First-principles data

compound & case & method & remark & Bader atomic charge q(O) in the electronic ground state [e] & net Bader charge of the core-ionized oxygen atom, core-hole charge included [e] \\
\hline
fluorinated monoclinic HfO2(-111), with 18.3 F per nm² & surface O atom (bonded to 2 Hf; 3.6 Å below the adsorbate-free surface's top heavy atom) beside intact adsorbed SiH(NMe2)3, coverage 0.76 per nm² & r²SCAN on r²SCAN+rVV10 geometries & the surface is metastable, as it has a lower form; a bond of the surface opens & -1.18 & -0.72 \\